First-principles data

formula & symmetry & case & theory & remark & result \\
\hline
hexagonal Mn₂Ge & P6₃/mmc & -0.5% isotropic strain within the (0001) plane & DFT-HSE06 & doubtful & lowest optical phonon at the zone centre (negative if imaginary) 78.49 cm⁻¹ \\
rhombohedral W₃V₂Hf₂ & R-3m & - & DFT-PBEsol & - & lowest optical phonon at the zone centre (negative if imaginary) 92.23 cm⁻¹; resistivity from phonons at 300 K (in the basal plane) 36.62 μΩ cm; resistivity from phonons at 300 K (along c) 32.97 μΩ cm; electron-phonon coupling constant λ 0.784; electrons' mean free path at 300 K 2.623 nm \\